Simulation summary

Formula & Case & Method & Remark & Result \\
\hline
α-cristobalite SiO$_{2}$(101) with a surface NH$_{2}$ density of 4.9 nm⁻² & etch step (*O)3Si(NH2) + HF(g) → (*O)2SiF(NH2) + *OH (HF breaking the Si-O back bond), cell area 1.63 nm² & r2SCAN+rVV10 & the saddle covers only a later part of the step; the surface is metastable, as it has a lower form & theoretical transition-state bandgap of the thin slab with surface states 5.01 eV \\
dimerized Si(100)-(2×1) with one terminal Si-H bond per dimer atom & etch step (*Si)2(*SiH)SiH + F2(g) → (*Si)(*SiH)SiHF + *SiF (F2 breaking the Si-Si back bond; doped with P; P in place of a subsurface Si, two bonds from the site), cell area 1.18 nm² & HSE06-D3(BJ)//r2SCAN+rVV10 & a state is metallic, and so sensitive to the k-mesh; its electronic state is in doubt; its k-points omit Γ, so the gap may be too wide & theoretical HOMO–LUMO gap of the thin slab before the step, including surface states 0.00 eV \\
bare diamond(100)(2×1) in the symmetric-dimer configuration & etch step CHF3(g) → CF2 (near the surface, with no covalent bond to it) + F (on 1 C) + H (on 1 C) (CHF3 breaking its C-F bond), cell area 1.01 nm² & HSE06-D3(BJ)//r2SCAN+rVV10 & its k-points omit Γ, so the gap may be too wide; other bonds change too; r2SCAN+rVV10's magnetism here may be an artefact & theoretical transition-state bandgap of the thin slab with surface states 2.31 eV \\
β-Si$_{3}$N$_{4}$(0001) surface with 6.0 NH$_{2}$/nm² and 6.0 NH/nm² & reaction Ga-N-H* + Ti(NMe2)4 → Ga-N-Ti(NMe2)3* + HNMe2 (next cycle's ligand exchange; following N-H* + GaMe3 → N-GaMe2* + CH4 and then N-GaMe2* + NH3 → N-GaMe(NH2)* + CH4 and then N-GaMe(NH2)* + NH3 → N-Ga(NH2)2* + CH4; the grafted Ga is bonded to one N and one NH2 of the surface), cell area 1.50 nm² & HSE06-D3(BJ)//r2SCAN+rVV10 & - & theoretical HOMO–LUMO gap of the thin slab before reaction (including surface states) 4.24 eV; vacuum-aligned highest occupied eigenvalue of the initial slab -5.11 eV; vacuum-aligned lowest empty level of the slab before the surface reaction -0.86 eV; theoretical transition-state bandgap of the thin slab with surface states included 3.40 eV; theoretical final-state band gap E$_{g}$ of the thin slab (with surface states, without any gas-phase product) 3.85 eV; E$_{HOMO}$ (slab, vs. vacuum, after reaction, any gas product removed) -5.10 eV \\